| crystal | symmetry | system | theory | remark | result |
|---|---|---|---|---|---|
| the aqueous cleavage of the Si-O bond of Si(OH)3-OAs(OH)2 (a cluster model of arsenic-doped oxide) by H2PO4⁻ | - | 3 further explicit waters, etchant at 1 mol/L, associative path | r2SCAN-D4/SMD//B3LYP-D4 | this method missed its lab check | G(reactant complex) − G(separated reactants) at 25 °C -4.2 kJ mol⁻¹; activation free energy from the separated reactants to the first transition state (Si–O bond formation) at 25 °C 38.7 kJ mol⁻¹; ΔG of the adduct intermediate with respect to the separate reactants at 25 °C 25.9 kJ mol⁻¹; free-energy change from the separated reactants to the second transition state (Si–O bond scission accompanied by hydrogen transfer) at 25 °C 43.7 kJ mol⁻¹; free energy of the product complex with respect to the isolated reactants at 25 °C -9.0 kJ mol⁻¹ |
| fluorine-terminated m-HfO2(001) with a bridging F density of 7.6 nm⁻² | - | surface O atom (bonded to 2 Hf, and to B of the adsorbate; 0.2 Å below the adsorbate-free surface's top heavy atom) beside reacted B2H6 (rearranged), surface coverage 0.95 nm⁻² | HSE06 ΔSCF on r2SCAN+rVV10 geometries | its lab check passed, but had no case like this; one of several forms of this termination; the surface is metastable, as it has a lower form; other products may be lower | O 1s core ionization energy (relative to the vacuum level of the surface with no adsorbate, calibrated using one experimental peak) 537.06 eV; binding energy offset of the oxygen 1s photoemission peak from the substrate's own peak 0.58 eV |
| transfer of CH3 from adsorbed Si(CH3)3(OC(CH3)(CHC(CH3)(O))) to the Ni(111) surface to leave adsorbed Si(CH3)2(OC(CH3)(CHC(CH3)(O))) | - | - | harmonic transition-state theory on RPBE//rev-vdW-DF2 | the reactant is unbound in this method, so this means little | log10 of the rate constant of the forward reaction in s⁻¹ at 200 °C -3.7; log10 of the rate constant of the forward reaction in s⁻¹ at 300 °C -0.9; log10 of the rate constant of the forward reaction in s⁻¹ at 400 °C 1.0 |
| hydroxylated alpha-Al2O3(1-102), 4.1 terminal OH nm⁻² and 4.1 bridging OH nm⁻² | - | ordered monolayer of the aminosilane C10H17NSi (O-H* + R-SiMe2(NMe2) → O-SiMe2R* + HNMe2, R = phenyl), 2.05 molecules/nm², 1 per cell | r2SCAN+rVV10 on rev-vdW-DF2 geometries | not checked against measurements | average reaction energy per adsorbate (uncoated surface and gas as reference, negative = favourable) -1.43 eV |
| β-Si3N4(0001) with 6.0 NH2 and 6.0 NH per nm² | - | band of the rock of NH2 bonded to Si (mixed with the Si-N stretch of NH2 bonded to Si; one mode per cell) at the reacting site after the step N-MoCl4* + NH3 → N-MoCl3(NH2)* + HCl (earlier: MoCl5 binds at N-H and loses Cl as HCl; one surface proton had also moved), 1.5 nm² cell | rev-vdW-DF2 | not checked against measurements; the product may have lower forms | IR intensity per cell from the dynamic dipole normal to the surface 14 km/mol |
| RhSi | Pnma | interstitial S, most stable site, S next to 1 Si and 3 Rh, host Si displaced off the lattice sites, S taken from H2S with release of H2 | r²SCAN | not checked against measurements | E_sol (no ZPE) 3.84 eV; ZPE-corrected solution energy 3.79 eV |
| wurtzite AlN | - | boron–yttrium defect pair (B_Al–Y_Al), most stable geometry for each charge state | DD-r2SCAN | not checked against measurements | relaxation volume in charge state 0 5.9 Å^3; dE_f/dε for biaxial strain in the (001) plane, tension positive, q = 0 -267 meV/%; minimum ∂E_form/∂ε over orientations, uniaxial tension along [100] with lateral relaxation, charge state 0 -146 meV/%; maximum ∂E_form/∂ε over orientations, uniaxial tension along [100] with lateral relaxation, charge state 0 7 meV/% |
| bulk InP (F-43m) in which 3.12% of the indium sites are occupied by calcium (impurity density 6.1×10²⁰ cm⁻³) | - | periodically repeated neutral impurity, at the pure host's r2SCAN+rVV10 lattice constants, SOC not included | TASK on r2SCAN geometries | not checked against measurements | Fermi level position below the valence band maximum 0.152 eV; depth of the Fermi level below the CBM 2.014 eV |